Cs2Rb2BeP2 (R-3m) by r2SCAN → lattice constant a 5.891 Å, c-axis lattice parameter 27.03 Å, D_calc 3.113 g/cm3, nearest-neighbor distance averaged over all atoms 2.903 Å, mean P NN distance 1.989 Å
aluminum antimonide (P63/mmc, hexagonal) by TM → N(E) within ~0.2 eV of E_F 0.348 states/eV per atom, mean magnitude of the group velocity on the Fermi surface 7.978 10⁵ m/s
ReMoS3Te (P3m1, trigonal), at 6 GPa by optB88-vdW (remark: without LO-TO splitting) → highest-frequency Γ mode without LO–TO splitting 449 cm-1
ZnSc2HfO6 (zinc scandium hafnium oxide) (R-3, rhombohedral) by PBEsol → V/N 12 Å³/atom
RbAlIn2I6 (rubidium aluminum indium iodide) (R3, rhombohedral) by PBEsol → lowest q = 0 optical phonon frequency ν_opt (minus sign if imaginary) 22.00 cm-1, ε_∞ (isotropic average) 4.954, static refractive index n(0) averaged over directions 2.226
BaLaZr2O5 (barium lanthanum zirconium oxide) (P4/mmm, tetragonal) by r2SCAN → V/N 15 Å³/atom
LaAg5F8 (lanthanum silver fluoride) (I-4m2, tetragonal) by PBEsol (remark: doubtful) → static dielectric constant ε_0 13
LuWN3 (lutetium tungsten nitride) (R3c, rhombohedral) by PBEsol (remark: without LO-TO splitting) → highest-frequency Γ mode without LO–TO splitting 959 cm-1
D022 TaPd3, +3% biaxial strain in the (001) plane by CHGNet 0.3.0 (machine-learned potential) (remark: without LO-TO splitting) → highest-frequency Γ mode without LO–TO splitting 156 cm-1
IrCo2Al2Ga intermetallic (I4/mmm, tetragonal) by HSE03 (remark: doubtful) → IrCo2Al3–IrCo2Ga3 mixing energy (P4/mmm endmembers as reference) 12.29 meV atom⁻¹
CaZnLaAg intermetallic (P4mm, tetragonal) by HSE06 (remark: doubtful) → mean magnitude of the group velocity on the Fermi surface 4.036 10⁵ m/s
Ge5SSe3Te (R3m, rhombohedral) by PET-OMAD-S (machine-learned potential) → V/N 22 Å³/atom
Ga5P3Sb2 (R3m, rhombohedral), +1.6% uniaxial strain along [11-20], other dimensions held by SevenNet-0 (machine-learned potential) → lowest q = 0 optical phonon frequency ν_opt (minus sign if imaginary) 27.58 cm-1
BaSrGa4O8 (barium strontium gallium oxide) (P-31m, trigonal) by MACE-MPA-0 (machine-learned potential) → V/N 15 Å³/atom
Li6Cl2IBr3 (P1, triclinic) by PET-OMAD-S (machine-learned potential) → isotropic aggregate V_S 1.494 km/s, Debye temperature Θ_D from the average sound velocity 173.8 K
Ba2ZrPdO6 (Fm-3m) by PBEsol (remark: without LO-TO splitting) → highest-frequency Γ mode without LO–TO splitting 755 cm-1
MgCdSe2 (P4/mmm) by vdW-DF3-opt2 → lowest q = 0 optical phonon frequency ν_opt (minus sign if imaginary) 45.66 cm-1
Ir3PtCu4 intermetallic (P4/mmm, tetragonal) by rVV10 → computed bandgap 0.0 eV
PbAgBi intermetallic (P63mc, hexagonal), on the lattice of CdAgBi by WC → computed bandgap 0.0 eV
ScHf3N2S2 (P3m1, trigonal) by PBEsol → ΔE_f -1.8 eV per atom
Cu3Au-type CrPt3, +0.75% biaxial strain in the (001) plane by HSE06 → computed bandgap 0.0 eV
Ga2SbSe (R-3m) by PET-OMat-S (machine-learned potential) → modulus of rigidity (Hill average) 15.85 GPa, Hill-averaged Young's modulus 43.25 GPa, single-crystal elastic constant C11 74.45 GPa, single-crystal elastic constant C12 49.37 GPa, single-crystal elastic constant C13 38.46 GPa, single-crystal elastic constant C33 77.23 GPa
ZrTi2NbGe2 (zirconium titanium niobium germanide) (P4mm, tetragonal) by r2SCAN → phonon-limited in-plane resistivity ρ_ab at room temperature 28.14 μΩ-cm, phonon-limited resistivity along the c axis at room temperature 76.61 μΩ-cm, electron-phonon coupling strength λ 0.401, electronic mean free path ℓ at room temperature 3.855 nm
K2Li2SeTe (P4mm, tetragonal), +2.4% uniaxial strain along [110] by r2SCAN → mean lateral strain ε_lat -0.501 %
Al2Tl2TeSe3 (P3m1, trigonal) by HSEsol → computed bandgap 0.0 eV
LaCu2InO4 (P-3m1) by r2SCAN+D3(BJ)-ATM → computed bandgap 0.7 eV
Y4AsBiSb2 (Cmmm, orthorhombic), -1.2% biaxial strain in the (001) plane by r2SCAN → lowest q = 0 optical phonon frequency ν_opt (minus sign if imaginary) 66.89 cm-1
In6AlN7 (indium aluminum nitride) (R3m, rhombohedral) by PBEsol → lowest q = 0 optical phonon frequency ν_opt (minus sign if imaginary) 40.82 cm-1
In4Al3As2P5 (R3m, rhombohedral) by PBEsol → single-crystal elastic constant C13 39.60 GPa, single-crystal elastic constant C33 135.9 GPa, single-crystal elastic constant C44 30.38 GPa, ν_H 0.287, estimated Vickers hardness (empirical correlation) 5.295 GPa, longitudinal acoustic velocity (polycrystalline average) 5.292 km/s
chalcopyrite ZnSnP2 (I-42d), +1% biaxial strain in the (001) plane by PBEsol (remark: without LO-TO splitting) → highest-frequency Γ mode without LO–TO splitting 345 cm-1
BaMgB2O5 (C2), -0.5% biaxial strain in the (100) plane by PBEsol → lowest q = 0 optical phonon frequency ν_opt (minus sign if imaginary) 109.3 cm-1
ilmenite-type calcium tin oxide, -2% biaxial strain in the (0001) plane by PET-OMAD-S (machine-learned potential) → strain energy 9.507 meV atom⁻¹, mean in-plane stress σ_∥ (positive = tensile) -5.806 GPa